Within DFT-r2SCAN, CuAu-ordered CuInS2 (constrained to the YCuS2 lattice) is found to have a density of states within about 0.4 eV of the Fermi energy of 0.478 states/eV per atom.
Within rigid-ion Morse (force field), Mg4ZnO5 (I4/mmm) (at 3 GPa) is found to have a mean atomic volume of 9.3 Å³/atom.
Within DFT-HSE06, Ag3Ni (No. 12) is found to have a magnetic moment of 0.24 μB/atom.
Within LAK, Au3SiSr2 (No. 25) (remark: doubtful: it includes the strain energy of another functional's geometry) is found to have a ΔHf of -0.70 eV per atom.
TaGaAs (P4/nmm) was studied in DFT-r2SCAN, where its unit-cell parameter a equals 3.543 Å, its lattice constant c equals 8.061 Å, its D_calc equals 10.68 g/cm^3 and its mean nearest-neighbour distance equals 2.620 Å.
KS (P63/mmc) was studied in MS2, where its mean atomic volume equals 30.2 Å³/atom.
Within mBEEF, Sr2Mg3O5 (Immm) (remark: doubtful: it includes the strain energy of another functional's geometry) is found to have a ΔHf of -2.83 eV per atom.
Within r2SCAN+D3(BJ), Mo2NbSe8V (No. 25) (remark: without LO-TO splitting) is found to have an ω_max(Γ) of 343 cm-1.
Within r2SCAN+D3(BJ)-ATM, AgCl12Nb2 (No. 2) is found to have a theoretical band-gap energy of 0.00 eV.
Within Tersoff (force field), Si3C (C2/m) (-0.75% biaxial strain in the (001) plane) is found to have a strain energy Es of 1.148 meV per atom and a direction-averaged in-plane stress σip (positive for tension) of -1.728 GPa.
magnesium germanium arsenide (MgGeAs2) (No. 122) was studied in HISS, where its theoretical band-gap energy equals 2.00 eV.
Within r2SCAN+SOC, NbPt (Pmma) is found to have a mean atomic volume of 16.2 Å³/atom.